| crystal | symmetry | system | functional | volume [Å³ per atom] |
|---|---|---|---|---|
| CaCdS4Zn2 | Amm2 | +0.75% uniaxial strain along [100] | GGA-PBEsol | 23.0 |
| HfNi6Sc3Zr2 | C2/m | +1% biaxial strain in the (001) plane | r2SCAN meta-GGA | 16.0 |